First-principles data

AgS [C2/c, No. 15] | LDA | volume: 18.1 Å³ per atom